gaseous SnCl3 by PBE0-D3(BJ) => d_Sn-Cl (central atom-ligand bond) 2.331 Å, intrinsic atomic orbital partial charge on the central tin 1.00 e, net atomic charge of the central tin atom by Bader partitioning 1.58 e
gaseous SnCl3(NMe2)⁺, doublet, cation of: trichloro(dimethylamido)tin by ωB97X-D3(BJ) => Sn–Cl distance (center to ligand) 2.250 Å, d(Sn–N) 2.139 Å, minimum Cl-Sn-Cl angle 115 degrees, max. bond angle Cl-Sn-Cl 116 degrees, Cl-Sn-N bond angle (min.) 101 degrees, largest Cl–Sn–N bond angle 103 degrees
gaseous SnCl4(NH2Me) by PBE0-D3(BJ) => d_Sn-Cl (central atom-ligand bond) 2.335 Å, d_Sn-N (central atom-ligand bond) 2.327 Å, intrinsic atomic orbital partial charge on the central tin 1.29 e, net atomic charge of the central tin atom by Bader partitioning 2.12 e
gaseous SnCl3(StBu), name: (tert-butanethiolato)trichlorotin by ωB97X-D3(BJ) => Sn–Cl distance (center to ligand) 2.299 Å, d(Sn–S) 2.331 Å, minimum Cl-Sn-Cl angle 105 degrees, max. bond angle Cl-Sn-Cl 107 degrees, Cl-Sn-S bond angle (min.) 107 degrees, largest Cl–Sn–S bond angle 115 degrees
gaseous SnCl(NH2)3 by PBE0-D3(BJ) => d_Sn-Cl (central atom-ligand bond) 2.356 Å, d_Sn-N (central atom-ligand bond) 2.009 Å, intrinsic atomic orbital partial charge on the central tin 1.51 e, net atomic charge of the central tin atom by Bader partitioning 2.14 e
insertion SnCl4(g) + SiF2(g) → Sn(SiClF2)Cl3(g) by ωB97X-D3(BJ) => length of the reacting Sn–Cl bond in the first reactant 2.28 Å, first-reactant Mayer bond order for the Sn–Cl bond that undergoes reaction 1.04, first reactant's Hirshfeld charge on tin 0.56 e
gaseous SnCl4(SMe2) by PBE0-D3(BJ) => d_Sn-Cl (central atom-ligand bond) 2.330 Å, d_Sn-S (central atom-ligand bond) 2.739 Å, intrinsic atomic orbital partial charge on the central tin 1.22 e, net atomic charge of the central tin atom by Bader partitioning 2.05 e
metathesis reaction SnCl4 + BH3 → SnHCl3 + BH2Cl in the gas phase by ωB97X-D3(BJ) => length of the reacting Sn–Cl bond in the first reactant 2.28 Å, first-reactant Mayer bond order for the Sn–Cl bond that undergoes reaction 1.04, first reactant's Hirshfeld charge on tin 0.56 e, length of the reacting B–H bond in the second reactant 1.20 Å, MBO of the reacting B–H bond in reactant 2 0.98, q_Hirshfeld(B) in reactant 2 0.18 e
gaseous SnCl(OEt)⁻, doublet, anion of: chloro(ethoxo)tin by ωB97X-D3(BJ) => d(Sn–Cl) 2.516 Å, d(Sn–O) 2.053 Å, angle subtended at Sn by Cl and O 95 degrees
gaseous SnCl3(hmds), hmds: bis(trimethylsilyl)amido by PBE0-D3(BJ) => d_Sn-Cl (central atom-ligand bond) 2.312 Å, d_Sn-N (central atom-ligand bond) 1.992 Å, intrinsic atomic orbital partial charge on the central tin 1.35 e, net atomic charge of the central tin atom by Bader partitioning 2.10 e
gaseous SnCl3(OSiH3) by PBE0-D3(BJ) => d_Sn-Cl (central atom-ligand bond) 2.289 Å, d_Sn-O (central atom-ligand bond) 1.920 Å, intrinsic atomic orbital partial charge on the central tin 1.46 e, net atomic charge of the central tin atom by Bader partitioning 2.20 e
gaseous SnCl2(NMe2)⁺, singlet, cation of: dichloro(dimethylamido)tin by ωB97X-D3(BJ) => Sn–Cl distance (center to ligand) 2.230 Å, d(Sn–N) 1.913 Å, angle Cl-Sn-Cl 118 degrees, angle subtended at Sn by Cl and N 121 degrees